{"formula": "low-density amorphous InGaZnO4 (5.24 g/cm³)", "case": "O atom (bonded to 2 Ga and 2 Zn; to 2 Ga and 1 Zn without the defect; 2.88 Å from the defect) at an O vacancy (charge 0; the missing O was bonded to 1 In, 1 Ga and 1 Zn; nearest metals In at 1.4 Å, Ga at 1.4 Å, Zn at 2.6 Å, Zn at 3.4 Å and Zn at 3.5 Å)", "xc": "HSE06 on r2SCAN geometries", "remark": "such values missed their lab check; a learned potential made the glass", "C_Q(¹⁷O) [MHz]": 3.80}